{"compound": "cotunnite-type CaH2", "space_group": "Pnma", "system": "interstitial Cu", "method": "r²SCAN with HSE06 band edges", "(+2/+3) triple donor level above the valence band [eV]": 0.30, "(+2/+3) triple donor level below the conduction band [eV]": 3.75, "(+1/+2) double donor level above the valence band [eV]": 0.83, "(+1/+2) double donor level below the conduction band [eV]": 3.22, "(-1/+1) transition level above the valence band [eV]": 3.52, "(-1/+1) transition level below the conduction band [eV]": 0.53}
{"compound": "CaZn2F6", "space_group": "P-31m", "system": "(10-10) surface, ending in 2 F over Zn, from the bulk band edges", "method": "hybrid DFT (HSE06)", "electron affinity [eV]": 2.07}
{"compound": "AlAg₂BS₄", "space_group": "#82", "system": "Ni substituting for Al", "method": "hybrid DFT (HSE06)", "(-1/0) acceptor level above the valence band [eV]": 0.56, "(-1/0) acceptor level below the conduction band [eV]": 2.67, "(-2/-1) double acceptor level above the valence band [eV]": 2.59, "(-2/-1) double acceptor level below the conduction band [eV]": 0.64}
{"compound": "Au₂Ba", "space_group": "#191", "system": "(101̄0) face, terminated by Au over Ba", "method": "DFT (r2SCAN)", "tensile surface stress τ averaged over in-plane directions [N/m]": 0.6}
{"compound": "Sr₃BO₃P", "space_group": "#194", "system": "(0001) face, terminated by half a layer of P over Sr, from the bulk band edges", "method": "DFT (r2SCAN)", "electron affinity [eV]": 2.79}
{"compound": "MgHgSi2P4", "space_group": "I-4", "system": "interstitial H", "method": "hybrid DFT (HSE06)", "(-1/+1) transition level above the valence band [eV]": 1.60, "(-1/+1) transition level below the conduction band [eV]": 0.60}
{"compound": "CrYS₃", "space_group": "#62", "system": "(010) face, terminated by half a layer of Cr over S", "method": "DFT (r2SCAN)", "surface energy γ [J m⁻²]": 1.07}
{"compound": "CoLa₂Ba₂Te₂O₁₂", "space_group": "#148", "system": "(0001) face, terminated by Ba over 3 O", "method": "r²SCAN+U", "calculated surface gap [eV]": 3.20}